PBE0-D3(BJ)//ωB97X-D3(BJ) gives the gas-phase reaction Si(CH3)3(NHSi(CH3)3) + Si(OH)(OSiH3)3 → Si(OH)(CH3)3 + Si(CH3)3(NHSi(OSiH3)3) (second reactant: a molecular model of a lone silanol; surface modeled: silica) (remark: not checked against measurements) an enthalpy barrier at 298 K with respect to the free reactants on the singlet potential energy surface of 83.0 kJ mol⁻¹.
binary-encounter-Bethe (BEB) theory on Hartree-Fock orbitals with an ωB97M-V threshold predicts that gaseous Ti(MeCp)I3 (name: triiodo(methylcyclopentadienyl)titanium) (remark: not checked against measurements; Hartree-Fock's electronic state may differ from DFT's) has a ⟨σ_ion v⟩ for Maxwellian electrons at kT_e = 2 eV of 1.7e-15 m³/s, a ⟨σ_ion v⟩ for Maxwellian electrons at kT_e = 3 eV of 1.1e-14 m³/s, a ⟨σ_ion v⟩ for Maxwellian electrons at kT_e = 5 eV of 6e-14 m³/s and a ⟨σ_ion v⟩ for Maxwellian electrons at kT_e = 10 eV of 2.6e-13 m³/s.
RPBE ΔSCF on r2SCAN+rVV10 geometries predicts that an F atom (bonded to 2 W of the surface) of reacted ClF3 (split into Cl (on W) and 3 × F (on W)) on bare W(110) (coverage 0.88 per nm²) (remark: its lab check passed, but had no case like this; other products may be lower) has a F 1s BE (vs. E_F, one-point calibration to experiment) of 684.48 eV.
HSE06 (relaxed in HSE06) gives O₂ as a molecular interstitial in a low-density model of amorphous InGaZnO₄ at 5.53 g/cm³ (cavity-adjacent position occupied in the 0 charge state by spin-triplet O₂, both O atoms uncoordinated by metal) (remark: a learned potential made the glass; not checked against measurements, and a related check on crystals missed; one site in one model; includes a lasting rearrangement of the glass) a correlation energy U including structural relaxation of 0.00 eV.
transition-state theory on r2SCAN+rVV10 gives the reaction Ru(EtCp)2 → C14H17Ru* + H* (by C-H scission; Ru(EtCp)2 = bis(ethylcyclopentadienyl)ruthenium) at a full inhibitor layer of acetic acid (bound by AcOH + OH* → C2H3O2* + H2O; 5.7 per nm²) on wurtzite CoO(0001) with 5.7 bridging OH per nm² (a model of native cobalt oxide) (in-plane cell area 1.40 nm², pressure of the gas 10 Pa) (remark: not checked against measurements; a higher saddle may lie on the way; with estimated vibrations) an Arrhenius activation energy of the reaction from the adsorbed state at 250 °C of 2.43 eV, a log₁₀ of the Arrhenius prefactor for the surface reaction starting from the adsorbed state, in s⁻¹, at 250 °C of 13.2, a lg(k/s⁻¹) for the reaction starting from the adsorbed state, 250 °C of -10.2, a log10 of the rate constant of the reverse reaction in s⁻¹ at 250 °C of 12.5 and a log10 of the site-normalized forward reaction rate in s⁻¹ at 250 °C, treating the reaction as irreversible of -19.2.
ωB97M(2)//PBE0-D3(BJ) gives the gas-phase reaction Al(iPr)Cl2 → AlHCl2 + propene (remark: the same calculation in ωB97M-V missed its lab check) an enthalpy of activation at 298 K (one step) of 154.3 kJ mol⁻¹.
LDA on r2SCAN+rVV10 geometries gives an unsupported (011) thin film of polar orthorhombic HfO₂ (space group Pmn21) with a thickness of 5 metal-atom layers (clean surfaces, biaxial strain ε = +1.5%, indices of the 3.4 × 5.1 × 3.8 Å bulk cell) (remark: not checked against measurements; includes the effect of the field from its faces' net charge) a slab excess energy over the equally strained bulk, divided by the combined area of both faces of 1.395 J/m2 and a relative energy (unstrained monoclinic P21/c bulk taken as zero) of 521.9 meV per cation.
r2SCAN-D4//PBE0-D3(BJ) gives the gas-phase reaction InCpCl2 → InCl2 + Cp (remark: not checked against measurements) a bond-breaking enthalpy at 298 K of 201.6 kJ mol⁻¹.
r2SCAN+rVV10 gives a gain peak (mostly the Si-H stretch of SiH bonded to Cl and two O) in the infrared difference spectrum (after less before, reacting groups only, field normal to the surface, 20 cm-1 line width) of the step O-SiHCl2* + H2O → O-SiHCl(OH)* + HCl (earlier: SiHCl3 binds at O-H and loses Cl as HCl) on amorphous SiO₂ surface with 4.1 OH groups per nm² (1.5 nm² surface cell) (remark: not checked against measurements; one small patch, and a learned potential made the glass; the product may have lower forms) an IR intensity gain per cell, expressed as a single line of equal peak height of 36 km/mol.
GGA-PBEsol gives polar orthorhombic (Pca21) Hf₀.₅Zr₀.₅O₂ with Fe on 18.8% of the cation sites and compensating vacancies on 4.69% of the O sites (mechanically free, single Hf₁₃Zr₁₃Fe₆O₆₁ SQS, monodomain, long axis as 1, polarization as 3, sign of P taken from the fluorite reference) (remark: not checked against measurements; the gap is narrow, which makes responses unsure; an electronic state is unsure) a C11 of 305 GPa, a C22 of 333 GPa, a C33 of 327 GPa, a C23 of 114 GPa, a C13 of 103 GPa and a C12 of 130 GPa.
B3LYP-D4/C-PCM gives the first saddle point along the reaction coordinate for Si–O cleavage by HF₂⁻ in water (SiO₂ modeled as a Si(OSiH₃)(OH)F-OSiH₃ cluster) (3 further explicit waters, etchant at 1 mol/L, associative path; at this point: Si-F forms and 2 H transfers) a Si–O(leaving group) distance of 1.628 Å, an absolute value of the imaginary frequency of 159 1/cm, a forming Si–F bond distance of 2.295 Å and an angle between the incoming and leaving groups at the reaction center of 80 degrees.
r²SCAN predicts that a perfect crystal of fcc Cu (pulled normal to (310) at 0 K with the lateral lattice held and no shear, in its smallest cell, which allows no slip) has a mean lateral stress (at the highest normal stress, tension positive) of 17.0 GPa.
transition-state theory on rev-vdW-DF2//r2SCAN+rVV10 gives the reaction [C2H2N3]* + MoO2Cl2 → Cl* + [C2H2N3]MoO2Cl at a full inhibitor layer of 1,2,4-triazole (bound by triazole + NH2* → C2H2N3* + NH3; 3.4 per nm²), less one molecule per cell, on amorphous Si₃N₄ with 4.3 NH₂ and 4.3 NH per 100 Å² of surface (in-plane cell area 1.16 nm², pressure of the gas 10 Pa) (remark: not checked against measurements; its edge-sharing tetrahedra may be unusually reactive; one patch of a glass that a learned potential made; the slab has a lower form; with estimated vibrations) a lg(k/s⁻¹) for the reaction starting from the adsorbed state, 400 °C of -7.1.
one-shot HSE06 on r2SCAN+rVV10 orbitals and geometries gives an isolated slab with 4 metal-atom layers built from bulk ferroelectric Pca21 Hf₀.₅Zr₀.₅O₂ in the (101) orientation (c as the polar axis, Hf and Zr alternating plane by plane, 1 by 2 supercell of area 74 Å² with 1 O²⁻ shifted to its positive face from its negative face) (remark: not checked against measurements; it may have no barrier to the lower form; only metastable) an E_surf (mean of both faces) of 1.67 J/m2, an E − E(bulk monoclinic P21/c) of 1027.5 meV per cation, a per-pair energy of adding charges to the surfaces of the bare film (negative means energetically favourable) of -0.205 eV and an ionisation energy minus that of the adsorbate-free film (taken from the bulk valence band edge, mean of both sides) of 0.24 eV.
LAK + Boltzmann transport with a constant mean free path gives LaPdSn (space group Pnma) (r2SCAN structure, axes b < a < c) (remark: not checked against measurements) a transverse Lorentz-force magnetoresistance Δρ/ρ (mean over three axes, B × MFP = 100 T nm) of 3.0 %, a transverse Lorentz-force magnetoresistance Δρ/ρ (mean over three axes, B × MFP = 1000 T nm) of 60 %, an orbital magnetoresistance with field parallel to current (average of three axes, B times mean free path = 100 T nm) of 1.4 % and an orbital magnetoresistance with field parallel to current (average of three axes, B times mean free path = 1000 T nm) of 24 %.
LC-ωPBE-D3(BJ)/SMD//B3LYP-D4 gives H₂O₂ + GaCl₂(PH₂)(H₂O) → H₂O + GaCl₂(OPH₂)(H₂O) (in water) (purely implicit solvation in pure water, undissociated molecules at 1 M) (remark: checked against only a few measurements) a reaction Gibbs energy Δ_rG at 25 °C of -326.7 kJ mol⁻¹.